Simulation summary

At the r²SCAN level, TmPt2 (Fd-3m) (remark: 4f moments left out) shows a net spin moment of 0.0 Bohr magnetons per atom.

At the r²SCAN+rVV10 level, TlNdTe4 (P4/nbm) (remark: 4f moments left out) shows a net spin moment of 0.0 Bohr magnetons per atom.

At the r²SCAN level, ZrB (R-3m) shows a net spin moment of 0.0 Bohr magnetons per atom.

At the r²SCAN+rVV10 level, La3SnTe2 (C2/c) shows a net spin moment of 0.0 Bohr magnetons per atom.

At the r²SCAN level, Cu2HgSiSe3S (Pmn21) shows a net spin moment of 0.0 Bohr magnetons per atom.

According to r²SCAN, Y6Bi17TiO36 (P1) (remark: the magnetic order is undecided) has a net spin moment of 0.0 Bohr magnetons per atom.

According to r²SCAN+rVV10, Li2SnI6 (P-31m) has a net spin moment of 0.0 Bohr magnetons per atom.

According to r²SCAN+U, UV2O6 (P-1) has a net spin moment of 0.4 Bohr magnetons per atom.

According to GGA-PBEsol, TaTe4 (P4/mcc) has a net spin moment of 0.0 Bohr magnetons per atom.

At the GGA-PBEsol level, Cs24Pr7AlO24 (Cm) (remark: 4f moments left out) shows a net spin moment of 0.0 Bohr magnetons per atom.

At the r²SCAN level, Sr6BeSi6O18 (P1) shows a net spin moment of 0.0 Bohr magnetons per atom.

According to r²SCAN+rVV10, Suzuki-type Li6MgBr8 has a net spin moment of 0.0 Bohr magnetons per atom.

According to r²SCAN, Fe5CoGa6 (Cmmm) has a net spin moment of 0.1 Bohr magnetons per atom.

According to r²SCAN+rVV10, TlBi2 (P6/mmm) has a net spin moment of 0.0 Bohr magnetons per atom.

According to r²SCAN, Cu2BeSnSe4 (I-4) has a net spin moment of 0.0 Bohr magnetons per atom.

According to HSEsol, BiSc7In8Se16 (C2/m) has a net spin moment of 0.0 Bohr magnetons per atom.

At the r²SCAN level, RbC4O4N3H2 (P21/c) shows a net spin moment of 0.0 Bohr magnetons per atom.

At the r²SCAN+rVV10 level, Cu2SiTe2S (Imm2) shows a net spin moment of 0.0 Bohr magnetons per atom.

According to r²SCAN+U, NaMnVO4 (Pnma) has a net spin moment of 0.0 Bohr magnetons per atom.

According to r²SCAN, Ca2SnS4 (Cmmm) has a net spin moment of 0.0 Bohr magnetons per atom.

According to r²SCAN, La4GeTe3 (Cmmm) has a net spin moment of 0.0 Bohr magnetons per atom.

At the r²SCAN+U level, Mg7SnMo16O32 (I-42m) shows a net spin moment of 0.0 Bohr magnetons per atom.

At the r²SCAN level, Ba2Cd2(PO4)2(SeO3) (P21/c) shows a net spin moment of 0.0 Bohr magnetons per atom.

At the r²SCAN level, Zr2Cu (C2/m) shows a net spin moment of 0.0 Bohr magnetons per atom.

At the r²SCAN level, Ta24W7Mo (Fm-3m) shows a net spin moment of 0.0 Bohr magnetons per atom.

At the r²SCAN+U level, Mn16AsO31 (Fmm2) shows a net spin moment of 0.5 Bohr magnetons per atom.

At the r²SCANh level, Zn16Nb7SbN24 (Pm) shows a net spin moment of 0.0 Bohr magnetons per atom.

According to r²SCAN, CaCu4Al2 (I4/mmm) has a net spin moment of 0.0 Bohr magnetons per atom.

According to GGA-PBEsol, Cu2Sb (P4/nmm) has a net spin moment of 0.0 Bohr magnetons per atom.

According to r²SCAN+U, Sc4V2O9 (P-3c1) has a net spin moment of 0.0 Bohr magnetons per atom.

At the r²SCAN+U level, MnTeO3 (Pnma) shows a net spin moment of 0.0 Bohr magnetons per atom.

At the r²SCAN level, CaAg2Ge2 (I4/mmm) shows a net spin moment of 0.0 Bohr magnetons per atom.